DFT results

| crystal | system | method | remark | anharmonic wavenumber (Morse estimate) [cm-1] |
|---|---|---|---|---|
| β-Si3N4(0001) surface terminated with 6.0 NH2 and 6.0 NH per nm² | band of the antisymmetric N-H stretch of weakly hydrogen-bonded NH2 bonded to Si (2 modes per cell) at the reacting site after the step N-H* + HfBr4 → N-HfBr3* + HBr, cell area 1.5 nm² | r²SCAN+rVV10 | such values missed their lab check in r2SCAN+rVV10; the product may have lower forms; rough for a hydrogen-bonded group | 3416 |